| Crystal | Space group | System | Method | Remark | Result |
|---|---|---|---|---|---|
| CoCp(CO)2 adsorbed on bare Ni(111) | - | intact molecule, surface coverage 1.20 nm^-2 | r²SCAN+rVV10 | - | slab deformation energy 0.33 eV; adsorbate distortion energy 2.43 eV; E_int between the deformed adsorbate and surface -5.58 eV; nonlocal correlation contribution to the adsorption energy (dispersion) -0.83 eV |
| 4H-SiC | P63mc | vacancy of C, in its lowest form at each charge | DFT (r2SCAN) | not checked against measurements | ΔV_rel (q = +1, E_F = E_V) -0.8 Å3; V_rel (q = +1, E_F = CBM) -0.5 Å3; change in formation energy per unit tensile biaxial strain in the (001) plane for charge state +1 with the Fermi level at the valence band maximum 17 meV/%; dE_f/dε for uniaxial stress ∥ [100] (ε > 0 in tension, q = +1, E_F = E_VBM, min. over orientations) -15 meV/%; formation energy change per unit tensile strain under [100] uniaxial stress, highest value over orientations, q = +1, E_F at the valence band maximum 51 meV/% |
| non-crystalline In–Ga–Zn oxide with [In]:[Ga]:[Zn] = 5:1:6 | - | In atom (neighbours O at 2.02, 2.06, 2.14, 2.17 and 2.19 Å; nearest metal Ga at 3.07 Å; 2.64 Å from the defect) at an O vacancy (charge +1; the missing O was bonded to 1 In, 1 Ga and 2 Zn; nearest metals Ga at 1.7 Å, Zn at 1.8 Å, Zn at 2.0 Å, In at 2.6 Å and Zn at 3.3 Å) | DFT (r2SCAN) | a learned potential made the glass; this form is never the stable one in HSE06 | s-channel spin population in the atom's projector augmented-wave sphere -0.002 electrons; n_p↑ − n_p↓ within the atomic PAW sphere -0.002 electrons; net spin of d character in the atom's projector augmented-wave sphere 0.002 electrons |
| bare β-Si3N4 (0001) surface | - | C atom (in CH3; bonded to 3 H, and to Si of the surface; one of 3 alike) of reacted AlMe3 (split into Al (on N) and 3 × CH3 (on Si)), coverage 0.67 × 10¹⁴ cm⁻² | r²SCAN+rVV10 | the surface is metastable, as it has a lower form; other products may be lower | C–H bond length 1.09 angstrom; C–Si bond length to the surface 1.87 angstrom; height above the topmost non-hydrogen atom of the adsorbate-free surface 1.4 angstrom |
| Sc substituting for Al at the metastable form of the coincidence interface of Al3Sc(111) with N-terminated wurtzite AlN(000-1) | - | one antisite in an interface area of 1.16 nm², surface-cell ratio 4:13, relative rotation 13.9°, mismatch accommodated in AlN (3.2%, 3.2%) | DFT (r2SCAN) | not checked against measurements; an idealized interface, with no sites tried inside the AlN; the clean interface may be only metastable; the fracture surfaces are metastable; a lower, rearranged form isn't counted; the conductor would break within itself first; includes a transfer of charge that parted faces wouldn't have | free-surface segregation energy from a substitutional site in bulk Al3Sc (negative if bound) (antisite atom on the AlN fracture surface) -4.81 eV |
| non-crystalline In–Ga–Zn oxide with [In]:[Ga]:[Zn] = 2:1:1 | - | O atom (neighbours Zn at 1.89 Å (which has 4 O), Zn at 1.96 Å (4 O), In at 2.09 Å (5 O), Zn at 2.19 Å (5 O); 2.5 Å from the defect) at an O vacancy (charge +2; the missing O was bonded to 3 In and 1 Zn; nearest metals In at 2.1 Å, In at 2.4 Å, Zn at 2.5 Å, In at 2.8 Å and Zn at 3.1 Å) | LAK on r²SCAN geometries | such values missed their lab check; a learned potential made the glass; includes a lasting rearrangement of the glass | ¹⁷O quadrupolar coupling constant C_Q 2.61 MHz; electric field gradient asymmetry parameter 0.64 |
| wurtzite zinc(II) oxide | - | complex of gallium at the zinc position and lithium at the zinc position (Ga_Zn–Li_Zn), charge 0, atom: O with 1 Ga at 1.84 Å, 2 Zn at 1.98 Å and 1 Li at 2.06 Å, 1.8 Å from the defect | DFT (r2SCAN) | - | ground-state partial charge on oxygen from Bader analysis -1.30 e; defect-induced change in the Bader charge on oxygen -0.03 e |
| the gas-phase dissociation MoMeCl3 → MoCl3 + CH3 | - | - | ωB97M-V//ωB97X-D3(BJ) | not checked against measurements | BDE(0 K) 2.22 eV |
| gas-phase dissociative ionization e⁻ + SiMe(NMe2)3 → SiMe(NMe2)2 + NMe2⁺ + 2 e⁻ | - | - | ωB97M-V//ωB97X-D3(BJ) | not checked against measurements; a ground state's spin is unsure; the ion is taken intact, though it has a lower isomer | thermodynamic energy threshold E_thr at 0 K 13.10 eV |
| m-hafnium dioxide | - | nickel at the hafnium position (Ni_Hf), charge -1, spin 1/2, about C1 symmetry, nucleus: Ni with 6 O at 1.86 to 2.22 Å, part of the defect and with the most spin | PBEsol on HSE06 geometries | transition-metal guests' couplings missed their lab check; the ground state is unsure; much of the isotropic part may be the PAW potential's error; the orbital term is left out, and may be large | ⁶¹Ni isotropic hyperfine coupling constant a_iso 39.8 MHz |
| MoNF2 adsorbed on the Mo/N-terminated (001) surface of β-Mo2N | - | - | r²SCAN+rVV10//rev-vdW-DF2 | the same calculation in rev-vdW-DF2 missed its lab check | E_form using solid Mo and HF, NH3 and H2 gases as references -2.50 eV |
| Si(100) (2×1) dimer surface, one OH and one H per dimer, OH on the same-side atom of successive dimers | - | reaction O-H* + GaMe3 → O-GaMe2* + CH4 (first ligand exchange), cell cross-section 1.18 nm² parallel to the surface | HSE06-D3(BJ)//r²SCAN+rVV10 | not checked against measurements | adsorption energy of the reactant before it reacts (negative values mean binding) -0.89 eV; ΔE_rxn from the separated reactants to the separated products -1.64 eV; pre-desorption reaction energy, from separated reactants to adsorbed products -1.53 eV |